First-principles data

Dissolved Ta in NbN (space group P-6m2) (rich limits set by the pure elements or spontaneous vacancies, ignoring other compounds) was studied in optB86b-vdW on r2SCAN geometries (remark: the same calculation in r2SCAN missed its lab check), where its equilibrium activation energy of diffusion by Nb vacancies, from its most stable site (Nb-rich) equals 6.84 eV and its equilibrium activation energy of diffusion by Nb vacancies, from its most stable site (N-rich) equals 4.17 eV.